{"compound": "hexagonal Ba5Ru2O9Br2", "space_group": "P6_3/mmc, no. 194", "method": "r2SCAN and HSE06", "wavenumber of the most intense infrared band [1/cm]": 614, "absolute infrared intensity of the most intense band [km/mol]": 5526, "sum of IR intensities [km/mol]": 12141, "maximum polar-mode LO frequency ωLO [1/cm]": 758}
{"compound": "Lu11Y5O24", "space_group": "C2", "method": "DFT (r2SCAN)", "wavenumber of the most intense infrared band [1/cm]": 281, "absolute infrared intensity of the most intense band [km/mol]": 4444, "sum of IR intensities [km/mol]": 30724, "maximum polar-mode LO frequency ωLO [1/cm]": 621}
{"compound": "monoclinic Sc4N2Se3", "space_group": "C2/m, no. 12", "method": "DFT (r2SCAN)", "wavenumber of the most intense infrared band [1/cm]": 637, "absolute infrared intensity of the most intense band [km/mol]": 4669, "sum of IR intensities [km/mol]": 11314, "maximum polar-mode LO frequency ωLO [1/cm]": 778}
{"compound": "hexagonal La(OH)3", "space_group": "P6_3/m, no. 176", "method": "DFT (r2SCAN)", "wavenumber of the most intense infrared band [1/cm]": 114, "absolute infrared intensity of the most intense band [km/mol]": 1310, "sum of IR intensities [km/mol]": 2961, "maximum polar-mode LO frequency ωLO [1/cm]": 3799}
{"compound": "CsNbF6", "space_group": "R-3", "method": "DFT (r2SCAN)", "wavenumber of the most intense infrared band [1/cm]": 593, "absolute infrared intensity of the most intense band [km/mol]": 1282, "sum of IR intensities [km/mol]": 2325, "maximum polar-mode LO frequency ωLO [1/cm]": 681}
{"compound": "Al5As3Se3", "space_group": "Pmm2", "method": "DFT (r2SCAN)", "wavenumber of the most intense infrared band [1/cm]": 360, "absolute infrared intensity of the most intense band [km/mol]": 789, "sum of IR intensities [km/mol]": 3912, "maximum polar-mode LO frequency ωLO [1/cm]": 430}
{"compound": "Sr3Sc2Bi4", "space_group": "C2/m", "method": "r2SCAN+rVV10 and r2SCAN", "wavenumber of the most intense infrared band [1/cm]": 182, "absolute infrared intensity of the most intense band [km/mol]": 284, "sum of IR intensities [km/mol]": 1844, "maximum polar-mode LO frequency ωLO [1/cm]": 243}
{"compound": "monoclinic SbO2F", "space_group": "Cc, no. 9", "method": "DFT (r2SCAN)", "wavenumber of the most intense infrared band [1/cm]": 825, "absolute infrared intensity of the most intense band [km/mol]": 546, "sum of IR intensities [km/mol]": 2433, "maximum polar-mode LO frequency ωLO [1/cm]": 919}
{"compound": "monoclinic Sr2Ti6O11N2", "space_group": "Cm, no. 8", "method": "DFT (r2SCAN)", "wavenumber of the most intense infrared band [1/cm]": 600, "absolute infrared intensity of the most intense band [km/mol]": 5473, "sum of IR intensities [km/mol]": 38741, "maximum polar-mode LO frequency ωLO [1/cm]": 1039}
{"compound": "monoclinic MoO2Br2", "space_group": "Cc, no. 9", "method": "r2SCAN+rVV10 and r2SCAN", "wavenumber of the most intense infrared band [1/cm]": 718, "absolute infrared intensity of the most intense band [km/mol]": 1839, "sum of IR intensities [km/mol]": 4390, "maximum polar-mode LO frequency ωLO [1/cm]": 944}
{"compound": "MgSe2O7", "space_group": "P-1", "method": "DFT (r2SCAN)", "wavenumber of the most intense infrared band [1/cm]": 658, "absolute infrared intensity of the most intense band [km/mol]": 591, "sum of IR intensities [km/mol]": 4255, "maximum polar-mode LO frequency ωLO [1/cm]": 1024}
{"compound": "orthorhombic NiScAlO4", "space_group": "Imma, no. 74", "method": "r2SCAN+U and HSE06", "wavenumber of the most intense infrared band [1/cm]": 644, "absolute infrared intensity of the most intense band [km/mol]": 884, "sum of IR intensities [km/mol]": 5607, "maximum polar-mode LO frequency ωLO [1/cm]": 809}
{"compound": "orthorhombic BaSrZnS3", "space_group": "Pnma, no. 62", "method": "r2SCAN+rVV10 and r2SCAN", "wavenumber of the most intense infrared band [1/cm]": 182, "absolute infrared intensity of the most intense band [km/mol]": 513, "sum of IR intensities [km/mol]": 2035, "maximum polar-mode LO frequency ωLO [1/cm]": 336}
{"compound": "cubic Sr3PN", "space_group": "Pm-3m, no. 221", "method": "r2SCAN+rVV10 and r2SCAN", "wavenumber of the most intense infrared band [1/cm]": 293, "absolute infrared intensity of the most intense band [km/mol]": 3394, "sum of IR intensities [km/mol]": 5594, "maximum polar-mode LO frequency ωLO [1/cm]": 408}
{"compound": "cubic In7RhGeO8", "space_group": "F-43m, no. 216", "method": "DFT (r2SCAN)", "wavenumber of the most intense infrared band [1/cm]": 363, "absolute infrared intensity of the most intense band [km/mol]": 7128, "sum of IR intensities [km/mol]": 13134, "maximum polar-mode LO frequency ωLO [1/cm]": 672}
{"compound": "rhombohedral Ba2La2ZnW2O12", "space_group": "R-3, no. 148", "method": "DFT (r2SCAN)", "wavenumber of the most intense infrared band [1/cm]": 296, "absolute infrared intensity of the most intense band [km/mol]": 4849, "sum of IR intensities [km/mol]": 18754, "maximum polar-mode LO frequency ωLO [1/cm]": 842}
{"compound": "cubic RbCaH3", "space_group": "Pm-3m, no. 221", "method": "DFT (r2SCAN)", "wavenumber of the most intense infrared band [1/cm]": 472, "absolute infrared intensity of the most intense band [km/mol]": 5292, "sum of IR intensities [km/mol]": 8425, "maximum polar-mode LO frequency ωLO [1/cm]": 1231}
{"compound": "orthorhombic Ca(NH3)2(BH4)2", "space_group": "Pbcn, no. 60", "method": "r2SCAN+rVV10 and r2SCAN", "wavenumber of the most intense infrared band [1/cm]": 2392, "absolute infrared intensity of the most intense band [km/mol]": 551, "sum of IR intensities [km/mol]": 5223, "maximum polar-mode LO frequency ωLO [1/cm]": 3542}
{"compound": "rhombohedral HgIn4P4S", "space_group": "R3m, no. 160", "method": "r2SCAN+rVV10 and r2SCAN", "wavenumber of the most intense infrared band [1/cm]": 304, "absolute infrared intensity of the most intense band [km/mol]": 1537, "sum of IR intensities [km/mol]": 3974, "maximum polar-mode LO frequency ωLO [1/cm]": 342}
{"compound": "trigonal K3HoV2O8", "space_group": "P-3m1, no. 164", "method": "DFT (r2SCAN)", "wavenumber of the most intense infrared band [1/cm]": 760, "absolute infrared intensity of the most intense band [km/mol]": 6278, "sum of IR intensities [km/mol]": 10956, "maximum polar-mode LO frequency ωLO [1/cm]": 1011}
{"compound": "orthorhombic Ge3O4", "space_group": "Pbam, no. 55", "method": "DFT (r2SCAN)", "wavenumber of the most intense infrared band [1/cm]": 375, "absolute infrared intensity of the most intense band [km/mol]": 1989, "sum of IR intensities [km/mol]": 5905, "maximum polar-mode LO frequency ωLO [1/cm]": 691}
{"compound": "hexagonal ZnIn2S4", "space_group": "P-3m1, no. 164", "method": "r2SCAN+rVV10 and r2SCAN", "wavenumber of the most intense infrared band [1/cm]": 246, "absolute infrared intensity of the most intense band [km/mol]": 676, "sum of IR intensities [km/mol]": 2086, "maximum polar-mode LO frequency ωLO [1/cm]": 397}
{"compound": "cubic Be3Mn4Si3O12Se", "space_group": "P-43n, no. 218", "method": "r2SCAN+U and HSE06", "wavenumber of the most intense infrared band [1/cm]": 912, "absolute infrared intensity of the most intense band [km/mol]": 4378, "sum of IR intensities [km/mol]": 16104, "maximum polar-mode LO frequency ωLO [1/cm]": 1021}
{"compound": "rhombohedral Ta2Mo2O11", "space_group": "R-3m, no. 166", "method": "r2SCAN+rVV10 and r2SCAN", "wavenumber of the most intense infrared band [1/cm]": 631, "absolute infrared intensity of the most intense band [km/mol]": 9480, "sum of IR intensities [km/mol]": 27253, "maximum polar-mode LO frequency ωLO [1/cm]": 1061}
{"compound": "monoclinic Sr2Sn(OH)8", "space_group": "P2_1/c, no. 14", "method": "DFT (r2SCAN)", "wavenumber of the most intense infrared band [1/cm]": 3027, "absolute infrared intensity of the most intense band [km/mol]": 2351, "sum of IR intensities [km/mol]": 12492, "maximum polar-mode LO frequency ωLO [1/cm]": 3768}
{"compound": "orthorhombic BaCaTi2O6", "space_group": "Amm2, no. 38", "method": "DFT (r2SCAN)", "wavenumber of the most intense infrared band [1/cm]": 238, "absolute infrared intensity of the most intense band [km/mol]": 3871, "sum of IR intensities [km/mol]": 14671, "maximum polar-mode LO frequency ωLO [1/cm]": 823}
{"compound": "Zn3(BO3)2", "space_group": "C2/c", "method": "DFT (r2SCAN)", "wavenumber of the most intense infrared band [1/cm]": 1247, "absolute infrared intensity of the most intense band [km/mol]": 2133, "sum of IR intensities [km/mol]": 7594, "maximum polar-mode LO frequency ωLO [1/cm]": 1406}
{"compound": "monoclinic SrZnTeO5", "space_group": "C2/c, no. 15", "method": "DFT (r2SCAN)", "wavenumber of the most intense infrared band [1/cm]": 659, "absolute infrared intensity of the most intense band [km/mol]": 847, "sum of IR intensities [km/mol]": 5089, "maximum polar-mode LO frequency ωLO [1/cm]": 781}
{"compound": "NaSrAs", "space_group": "P-62m", "method": "r2SCAN+rVV10 and r2SCAN", "wavenumber of the most intense infrared band [1/cm]": 128, "absolute infrared intensity of the most intense band [km/mol]": 175, "sum of IR intensities [km/mol]": 654, "maximum polar-mode LO frequency ωLO [1/cm]": 221}
{"compound": "monoclinic C8H4MnO4", "space_group": "P2/c, no. 13", "method": "r2SCAN+rVV10 and HSE06", "wavenumber of the most intense infrared band [1/cm]": 1541, "absolute infrared intensity of the most intense band [km/mol]": 2453, "sum of IR intensities [km/mol]": 5619, "maximum polar-mode LO frequency ωLO [1/cm]": 3202}
{"compound": "TeO2", "space_group": "Ima2", "method": "DFT (r2SCAN)", "wavenumber of the most intense infrared band [1/cm]": 571, "absolute infrared intensity of the most intense band [km/mol]": 846, "sum of IR intensities [km/mol]": 3501, "maximum polar-mode LO frequency ωLO [1/cm]": 816}
{"compound": "GdAlO3 perovskite", "method": "DFT (PBEsol)", "wavenumber of the most intense infrared band [1/cm]": 425, "absolute infrared intensity of the most intense band [km/mol]": 780, "sum of IR intensities [km/mol]": 4358, "maximum polar-mode LO frequency ωLO [1/cm]": 725}